Calculated properties

At the r2SCAN level, an O atom (bonded to 3 Ga; 2.80 Å from the defect) at interstitial H (charge +1; as a hydroxyl; nearest metals Ga at 2.5 Å, Ga at 2.5 Å, Ga at 2.8 Å, Ga at 2.9 Å and Ga at 3.2 Å) in amorphous-phase Ga2O3 (remark: such values missed their lab check; a learned potential made the glass; includes a lasting rearrangement of the glass) shows a ¹⁷O C_Q of -3.89 MHz and an asymmetry ηQ of the quadrupole coupling tensor of 0.83.
At the r2SCAN level, an O atom (bonded to 2 In and 1 Ga at 1.86 to 2.18 Å) in a-InGaO (In:Ga = 1:5) (defect-free, melt-quenched sample 5) (remark: such values missed their lab check; a learned potential made the glass) shows a ¹⁷O C_Q of 3.72 MHz and an asymmetry ηQ of the quadrupole coupling tensor of 0.62.
According to HSE06 on r2SCAN geometries, an O atom (bonded to 4 In; 3.35 Å from the defect) at an O vacancy (charge 0; the missing O was bonded to 3 In; nearest metals In at 1.8 Å, In at 1.9 Å, In at 2.2 Å, Zn at 3.4 Å and Zn at 3.5 Å) in a-InZnO (In:Zn = 5:1) (remark: such values missed their lab check; a learned potential made the glass; it may ionize in a larger cell; includes a lasting rearrangement of the glass) has a ¹⁷O C_Q of 3.04 MHz.
At the HSE06 on r2SCAN geometries level, an O atom (bonded to 3 In and 1 Zn; 3.35 Å from the defect) at an O vacancy (charge 0; the missing O was bonded to 3 In; nearest metals In at 1.7 Å, In at 2.1 Å, In at 3.4 Å, In at 3.6 Å and In at 3.8 Å) in a-InZnO (In:Zn = 2:1) (remark: such values missed their lab check; a learned potential made the glass; it may ionize in a larger cell) shows a ¹⁷O C_Q of -2.09 MHz.